| compound | case | functional | remark | intensity-weighted harmonic frequency ΣI_iω_i/ΣI_i [1/cm] |
|---|---|---|---|---|
| (101) surface of α-cristobalite SiO2 with 4.9 Q³ silanols/nm² | band of the Si-O stretch of OH bonded to Si (mixed with the motion of the slab's own bonds; 3 modes per cell) at the reacting site after the step Al-O-H* + HfCl4 → Al-O-HfCl3* + HCl (earlier: AlMe3 monomer binds at O-H and loses Me as CH4, then H2O replaces the grafted group's Me with OH, releasing CH4 (twice)), 1.6 nm² cell | rev-vdW-DF2 | such values missed their lab check in r2SCAN+rVV10; the product may have lower forms | 939 |